SnCa2F8 (#12); GGA-PBEsol; volume: 13.8 Å³/atom
MgCdSn2P2As2 (P1); revPBE0; volume: 26.8 Å³/atom
In3AgAs2Se2 (#115); r2SCAN+D3(BJ)-ATM; volume: 28.0 Å³/atom
stannite-type ZnCu2GeTe4, -4.5% uniaxial deformation along [110]; BEEF-vdW; volume: 28.3 Å³/atom
Bi2S2Se (#166), +1.6% uniaxial deformation along [1-100]; r2SCAN+D3(BJ); volume: 27.2 Å³/atom
Pt3Pd5Si4 (#121); r²SCAN; volume: 15.3 Å³/atom
SiW (#129); PET-OMat-S (machine-learned potential); volume: 14.2 Å³/atom
ZnTlNaS2 (#12); r²SCAN; volume: 24.4 Å³/atom